We ran r2SCAN on r2SCAN+rVV10 geometries on C-for-O substitution at the (010)-plane 180° ferroelectric domain wall in o-phase (Pca2_1) Hf0.5Zr0.5O2 (with the tetragonal pattern reversed and the polar layers in register, which is locally Pbca, cations ordered in planes that alternate along c, charge -2, defect at (0.25, 0.75, 0.25) of the non-polar parent's cell, 3-fold O site, one defect per 53 Å² of wall) (remark: not checked against measurements; uncorrected for its images' field, which can attract the wall) and found that its defect–wall interaction energy, with attraction counted as positive is 0.004 eV and its magnitude of ΔE between the domains on either side of the wall is 0.000 eV. We ran HSE06 on r2SCAN+rVV10 geometries on C_N substitutional defect at the 180° DW on (10-10) in wz-AlN (zigzag IDB* model, biaxial basal strain Δa/a = -2%, one defect (q = -1) in each 92 Å² of wall) (remark: not checked against measurements; uncorrected for its images' field, which can attract the wall) and found that its defect–wall interaction energy, with attraction counted as positive is 0.036 eV and its magnitude of ΔE between the domains on either side of the wall is 0.000 eV. When the V_O–La_Hf defect associate at the (011) wall between head-to-tail 90° domains in polar Pca2₁ HfO2 (a twin that exchanges b and c, by the operation (a,c,b), charge +1, defect at (0.5, 0, 0.5) and (0.25, -0.25, 0.75) of the non-polar parent's cell, 3-fold O site, one defect per 74 Å² of wall) is calculated with PBEsol on r2SCAN+rVV10 geometries (remark: not checked against measurements; the periodic cell distorts the wall's potential step; the wall slides freely from some places; uncorrected for its images' field, which can attract the wall), the defect–wall interaction energy, with attraction counted as positive is 0.838 eV. When a vacancy of O at the 180° domain wall on (010) in polar orthorhombic (Pca21) Hf0.5Zr0.5O2 (with the tetragonal pattern kept and the polar layers in register, cations ordered in planes that alternate along c, charge 0, defect at (0.25, 0.75, 0.25) of the non-polar parent's cell, 3-fold O site, one defect per 53 Å² of wall) is calculated with LDA on r2SCAN+rVV10 geometries (remark: not checked against measurements), the defect–wall interaction energy, with attraction counted as positive is 0.053 eV and the magnitude of ΔE between the domains on either side of the wall is 0.007 eV. We ran HSE06 on r2SCAN+rVV10 geometries on Mg substituting for Al paired with O substituting for N at the 180° domain wall on (11-20) in wurtzite AlN (armchair IDB, pair at (0.333, 0.667, 0) and (0.333, 0.667, -0.5) of nonpolar parent cell, total charge 0, DW area 107 Å²/pair) (remark: not checked against measurements) and found that its defect–wall interaction energy, with attraction counted as positive is 0.077 eV and its magnitude of ΔE between the domains on either side of the wall is 0.517 eV. When Y-for-Zr substitution at the (100)-plane 180° ferroelectric domain wall in o-phase (Pca2_1) ZrO2 (with the tetragonal pattern reversed and the polar layers in register, charge -1, defect at (0, 0, 0) of the non-polar parent's cell, one defect per 51 Å² of wall) is calculated with PBEsol on r2SCAN+rVV10 geometries (remark: not checked against measurements; uncorrected for its images' field, which can attract the wall), the defect–wall interaction energy, with attraction counted as positive is 0.088 eV and the magnitude of ΔE between the domains on either side of the wall is 0.000 eV. When paired Al_Zr and V_O at the 180° DW on (100) in o-ZrO2 (Pca2_1) (with the tetragonal pattern reversed and the polar layers in register, charge +1, defect at (0, 0, 0) and (-0.25, -0.25, 0.25) of the non-polar parent's cell, 3-fold O site, one defect per 51 Å² of wall) is calculated with r2SCAN+rVV10 (remark: not checked against measurements; the wall slides freely from some places; uncorrected for its images' field, which can attract the wall), the defect–wall interaction energy, with attraction counted as positive is 0.648 eV. When Ta_Al substitutional defect at the 180° DW on (10-10) in wz-AlN (IDB*-type inversion domain wall (zigzag), defect in the +2 charge state, areal defect density 1/185 Å⁻²) is calculated with LDA on r2SCAN+rVV10 geometries (remark: not checked against measurements; uncorrected for its images' field, which can attract the wall), the defect–wall interaction energy, with attraction counted as positive is 0.114 eV and the magnitude of ΔE between the domains on either side of the wall is 0.000 eV. When Sc-for-Hf substitution at the (010)-plane 180° ferroelectric domain wall in o-phase (Pca2_1) Hf0.5Zr0.5O2 (Pbca-type DW (tetragonal-mode reversal, no polar-layer shift), alternating (001) cation planes, charge state -1, defect site (0, 0, 0) of the nonpolar parent, 53 Å² of DW per defect) is calculated with LDA on r2SCAN+rVV10 geometries (remark: not checked against measurements; uncorrected for its images' field, which can attract the wall), the defect–wall interaction energy, with attraction counted as positive is 0.015 eV and the magnitude of ΔE between the domains on either side of the wall is 0.002 eV. When paired Sr_Hf and V_O at the 180° DW on (010) in o-Hf0.5Zr0.5O2 (Pca2_1) (with the tetragonal pattern reversed and the polar layers in register, which is locally Pbca, cations ordered in planes that alternate along c, charge 0, defect at (0, 0, 0) and (0.25, -0.25, 0.25) of the non-polar parent's cell, 3-fold O site, one defect per 53 Å² of wall) is calculated with LDA on r2SCAN+rVV10 geometries (remark: not checked against measurements), the defect–wall interaction energy, with attraction counted as positive is 0.116 eV and the magnitude of ΔE between the domains on either side of the wall is 0.001 eV. We ran r2SCAN on r2SCAN+rVV10 geometries on In_Al substitutional defect at the 180° DW on (10-10) in wz-AlN (IDB*-type inversion domain wall (zigzag), defect in the 0 charge state, areal defect density 1/185 Å⁻²) (remark: not checked against measurements) and found that its defect–wall interaction energy, with attraction counted as positive is 0.011 eV and its magnitude of ΔE between the domains on either side of the wall is 0.000 eV. When Hf_Al substitutional defect at the 180° DW on (10-10) in wz-AlN (IDB*-type inversion domain wall (zigzag), defect in the +1 charge state, areal defect density 1/93 Å⁻²) is calculated with HSE06 on r2SCAN+rVV10 geometries (remark: not checked against measurements; uncorrected for its images' field, which can attract the wall), the defect–wall interaction energy, with attraction counted as positive is 0.030 eV and the magnitude of ΔE between the domains on either side of the wall is 0.000 eV. When Zr-for-Hf substitution at the (010)-plane 180° ferroelectric domain wall in o-phase (Pca2_1) HfO2 (with the tetragonal pattern kept and the polar layers in register, at +1% biaxial strain across the polar axis, charge 0, defect at (0, 0, 0) of the non-polar parent's cell, one defect per 53 Å² of wall) is calculated with r2SCAN on r2SCAN+rVV10 geometries (remark: not checked against measurements), the defect–wall interaction energy, with attraction counted as positive is 0.023 eV and the magnitude of ΔE between the domains on either side of the wall is 0.001 eV. We ran HSE06 on r2SCAN+rVV10 geometries on Li_Zn substitutional defect at the 180° DW on (21-30) in wz-ZnO (IDB* inversion domain boundary, kinks every 2½ unit cells, wall step by motion of these kinks, defect charge -1, 1 defect per 89 Å² of wall) (remark: not checked against measurements; uncorrected for its images' field, which can attract the wall) and found that its defect–wall interaction energy, with attraction counted as positive is 0.062 eV and its magnitude of ΔE between the domains on either side of the wall is 0.000 eV. We ran LDA on r2SCAN+rVV10 geometries on a vacancy of N at the 180° domain wall on (10-10) in wurtzite AlN (the zigzag inversion boundary IDB*, charge +3, one defect per 185 Å² of wall) (remark: not checked against measurements; uncorrected for its images' field, which can attract the wall) and found that its defect–wall interaction energy, with attraction counted as positive is 0.523 eV and its magnitude of ΔE between the domains on either side of the wall is 0.000 eV. When N-for-O substitution at the (100)-plane 180° ferroelectric domain wall in o-phase (Pca2_1) Hf0.5Zr0.5O2 (tetragonal pattern preserved, polar layers aligned, layered cation ordering along c, charge state -1, defect at (0.25, 0.25, 0.25) in the nonpolar parent cell, 4-fold coordinated O site, one defect per 51 Å² of wall area) is calculated with LDA on r2SCAN+rVV10 geometries (remark: not checked against measurements; the fixed cell favours places midway through a step; uncorrected for its images' field, which can attract the wall), the defect–wall interaction energy, with attraction counted as positive is -0.011 eV.